Calculated properties

r2SCAN+SOC gives the (101) face of tetragonal Au₂Sn [I4/mmm] (d_slab = 13.6 Å) a vacuum work function of 4.41 eV. PBEsol predicts that the (110) face of tetragonal FeCo₂Pt₃Ni₂ [P4mm] (d_slab = 3.8 Å) has a vacuum work function of 5.25 eV.